DFT results

| Crystal | Functional | d_min(H–Rh), adsorbate H to surface Rh [Å] | Internal H-H bond length of the adsorbate [Å] |
|---|---|---|---|
| H₂* on Rh(211) | rev-vdW-DF2 | 1.71 | 0.91 |